Simulation summary

Formula  Space group  Theory  net magnetic moment μ [μB per atom]
MoMnN2  R3m  r2SCAN  0.00
Lu2Se3  P21/m  PBEsol  0.00
TlAgF6  P4212  r2SCAN  0.00
ReK2Br2Cl4  I4/mmm  r2SCAN+rVV10  0.00
Ba2ZnOsO6  Fm-3m  r2SCAN  0.20
Co2LiGeO5  P-1  r2SCAN+U  0.00
YNaTe2  R3m  r2SCAN  0.00
Mn4Cu5F18  C2  r2SCAN  0.56
Fe4YBaO7  P2_1  r2SCAN+U  0.08
Cd2(CN2)Br2  C2/m  r2SCAN  0.00
Cr3NaRb4F12  I4_1md  r2SCAN+U  0.00
AgNa6Cl8  I4/mmm  r2SCAN  0.00
SrKSb  P4/nmm  r2SCAN  0.00
Fe2CsSe3  Cmcm  r2SCAN  0.00
CuFe2Si  F-43m  r2SCAN  0.00
lanarkite (Pb2O5S)  -  r2SCAN  0.00
Ni2TiHf  Amm2  r2SCAN  0.00
C15b Laves phase Ni4MgCa  -  r2SCAN  0.22
RuVBaH6  Fdd2  r2SCAN  0.33
La2TeBr2  P-3m1  r2SCAN+rVV10  0.00
FeK2IO6  R-3m  r2SCAN+U  0.00
GaAu  Pnma  r2SCAN  0.00
K2Ni2CoF9  P4/nmm  r2SCAN+U  0.00
Zn2SrOS2  Pmn2_1  HSE06  0.00
Cs2PoCl6  P-3m1  r2SCAN+rVV10  0.00
Mo2LaSi2C  P4/mmm  r2SCAN  0.00
CdNa2F4  Cmmm  r2SCAN  0.00
Fe2KGeAs  I4mm  r2SCAN  0.00
MoOBr2  Immm  r2SCAN+U+rVV10  0.00
Pb2RbClF4  P4mm  HSEsol  0.00
Cs2K2P2O7  Cm  r2SCAN  0.00
layered VLiO2  -  r2SCAN  0.00